We ran SCAN on GaAlAsSb (P3m1) (+2% biaxial strain in the (0001) plane) and found that its electron effective mass is 0.18 m_0.
When ilmenite-type magnesium metastannate (at p = 2.5 GPa) is calculated with DFT (PBEsol), the electron effective mass is 0.29 m_0.
When SnGeSi2O8 (C2) is calculated with r2SCAN meta-GGA, the electron effective mass is 0.59 m_0.
We ran DFT (PBEsol) on Ba2ScNbO6 (P4/mmm) (-2% equibiaxial strain in (001)) (remark: doubtful) and found that its electron effective mass is 0.42 m_0.
We ran TASK on KInS2 (R-3m) and found that its electron effective mass is 0.51 m_0.
We ran GFN1-xTB (tight binding) on WMo3S3Se5 (P3m1) (biaxially strained by +3% in the (0001) plane, cell otherwise fixed) and found that its electron effective mass is 0.85 m_0.
We ran DFT (PBEsol) on BaSrP4O12 (P2/m) and found that its electron effective mass is 0.54 m_0.
When AlGa3N4 (P3m1) (-2.25% strain along the [11-20] axis, no transverse cell relaxation) is calculated with DFT (PBEsol), the electron effective mass is 0.21 m_0.
We ran r2SCAN meta-GGA on Li2SnTeO6 (R3) and found that its electron effective mass is 0.47 m_0.
When hafnium zirconate (C2/m) (using the HfTiO4 cell parameters) is calculated with DFT (PBE) (remark: doubtful), the electron effective mass is 1.63 m_0.
We ran DFT (PBEsol) on Cd3ZnSe4 (Pm) (uniaxially strained by +0.8% along [100]) and found that its electron effective mass is 0.06 m_0.
We ran DFT (PBEsol) on Lu2Si2O7 (C2/m) and found that its electron effective mass is 0.46 m_0.
When In2AlP2Sb (Imm2) is calculated with r2SCAN meta-GGA, the electron effective mass is 0.10 m_0.
When Rh2O3 (R-3c) (+1% biaxial strain in the (0001) plane) is calculated with DFT (PBE), the electron effective mass is 2.32 m_0.
When TaVO5 (P2/m) (at 15 GPa) is calculated with BLYP, the electron effective mass is 0.90 m_0.
We ran DFT (PBEsol) on YAl3Ga2N6 (P3m1) and found that its electron effective mass is 0.45 m_0.
We ran DFT (PBE) on LiNiO6Cl (P312) (+1% equibiaxial strain in (11-20)) and found that its electron effective mass is 2.72 m_0.
We ran DFT (PBEsol) on potassium fluorohafnate (C2/c) (+1% equibiaxial strain in (001)) (remark: doubtful) and found that its electron effective mass is 2.21 m_0.
We ran DFT (PBEsol) on In2GaAlO6 (Cm) (+6.75% shear strain between [100] and [010]) and found that its electron effective mass is 0.21 m_0.
We ran DFT (PBE) on Ge2SiN4 (P21/m) (+3% uniaxial strain along [001], other dimensions held) and found that its electron effective mass is 0.31 m_0.
We ran DFT (PBE) on Ba2AgSb (Fm-3m) (remark: doubtful: the gap is so narrow that the bands may be inverted) and found that its electron effective mass is 0.15 m_0.
When CeOS (F-43m) is calculated with DFT (PBEsol) (remark: doubtful), the electron effective mass is 3.65 m_0.
We ran r2SCAN meta-GGA on Pb3Ti2O7 (I4/mmm) (using the Pb3Zr2O7 cell parameters) and found that its electron effective mass is 0.92 m_0.
When LiAg3Al4O8 (C2) is calculated with DFT (PBE), the electron effective mass is 0.44 m_0.
We ran r2SCAN meta-GGA on GaAl4P4As (R3m) (at p = 4 GPa) and found that its electron effective mass is 0.32 m_0.
When Zr2As2S (P6_3/mmc) is calculated with DFT (PBE), the electron effective mass is 0.78 m_0.
We ran vdW-DF on 24R-carborundum (R3m) (+3% equibiaxial strain in (0001)) and found that its electron effective mass is 0.43 m_0. As measured, unstrained SiC (phase not stated) has an electron mass of 0.6 m_e (mean value).
We ran DFT (PBEsol) on HfZrGe2O8 (I-4) and found that its electron effective mass is 0.85 m_0.
We ran DFT (PBEsol) on barium yttrium niobate (Fm-3m) (-0.75% equibiaxial strain in (001)) (remark: doubtful) and found that its electron effective mass is 0.65 m_0.
When monoclinic caustic soda (+2.25% equibiaxial strain in (010)) is calculated with DFT (PBEsol), the electron effective mass is 0.47 m_0.
We ran DFT (PBEsol) on ZrO2 (P42/nmc) (+2.25% shear strain between [110] and [001]) and found that its electron effective mass is 0.77 m_0.
When Cd5Zn2S7 (R3m) is calculated with DFT-LDA, the electron effective mass is 0.11 m_0.